Simulation summary

crystal & symmetry & method & remark & net magnetic moment μ [Bohr magnetons per atom] & observed \\
\hline
tetragonal Ni$_{2}$FeGa & P4/mmm, #123 & r²SCAN & - & 0.98 & Ni2FeGa (orthorhombic martensite): saturation moment per atom 0.792 μB (5 K) \\
Ta3W8N18 & Amm2 & r²SCAN & - & 0.00 & - \\
monoclinic NiTh$_{2}$S$_{4}$ & P2$_{1}$, #4 & r2SCANh & - & 0.00 & - \\
tetragonal Lu$_{2}$C & P4$_{2}$/mnm, #136 & r2SCAN+D4 & - & 0.00 & - \\
tetragonal TiTa$_{2}$Nb$_{2}$Ni$_{14}$Te & I$\bar{4}$m2, #119 & r²SCAN & - & 0.00 & - \\
orthorhombic HfAl$_{2}$ & Cmmm, #65 & r²SCAN & - & 0.00 & - \\
orthorhombic Ca$_{2}$HgN & Cmcm, #63 & r2SCAN+rVV10 & - & 0.00 & - \\
hexagonal AgCd$_{2}$AlS$_{4}$ & P$\bar{6}$m2, #187 & r²SCAN & - & 0.00 & - \\
triclinic Hf$_{2}$SnV$_{5}$S$_{12}$ & P$\bar{1}$, #2 & r²SCAN & the magnetic order is undecided & 0.00 & - \\
monoclinic MnCr$_{3}$O$_{6}$ & P2$_{1}$, #4 & r²SCAN & - & 0.00 & - \\
trigonal Ti$_{10}$BSb$_{6}$ & P$\bar{3}$1m, #162 & r²SCAN & - & 0.00 & - \\
orthorhombic MgGaON & Pca2$_{1}$, #29 & r²SCAN & - & 0.00 & - \\